Cd3SSe2(010) slab in Cc, 12.7 Å film by OFR2 (remark: doubtful: it includes the strain energy of another functional's geometry) => γ_surf 0.41 J/m²
ordered Rb0.5Na2.5As(010) slab in Immm, 13.4 Å film by HSE06 hybrid DFT => γ_surf 0.26 J/m²
L12 Fe3Ni(111) slab in Pm-3m, 6.0 Å film by DFT (PBEsol) => γ_surf 2.56 J/m²
In2Al3PAs4(010) slab in Cm, 8.2 Å film by r2SCAN meta-GGA => γ_surf 0.74 J/m²